Calculated properties

SiO2(101) (α-cristobalite, single SiOH: 4.9 nm⁻²), O atom (in C9H17N2O3Zr; bonded to O and C; accepting an H bond from O) of the adsorbed product of the step O-Zr(C5H5)(NMe2)2* + O3 → O-Zr(C5H5)(NMe2)(NMeCH2-OOOH)* (earlier: ZrCp(NMe2)3 binds at O-H and loses NMe2 as HNMe2), coverage 0.61 per nm² by r²SCAN+rVV10 (remark: the product may have lower forms) => oxygen–oxygen bond length 1.43 Å, oxygen–carbon bond length 1.47 Å, acceptor···H separation in the H bond accepted from O–H 1.89 Å, Δz above the uppermost heavy atom of the adsorbate-free surface 1.6 Å
ordered Hf0.5Zr0.5O2 (#7), O(i)–O(i) pair, polar orthorhombic phase, Hf and Zr in alternate (001) planes, charge 0, at a 3-fold site of O, C1 symmetry by HSE06 at r²SCAN's lattice (remark: the structure may be metastable in r2SCAN) => shortest O–O bond length at the defect 1.419 Å, bond length O–O, 2nd shortest at the defect 1.422 Å
cubic yttrium(III) oxide (#206), Al(Y)–O(i) pair, charge 0, C1 symmetry by HSE06 at r²SCAN's lattice => d(O–O) at the defect 1.451 Å, average Al–O bond length over 2 bonds to the defect Al 1.856 Å
bixbyite indium sesquioxide, Ga(In)–O(i) pair, charge +1, C1 symmetry by HSE06 at r²SCAN's lattice => d(O–O) at the defect 1.311 Å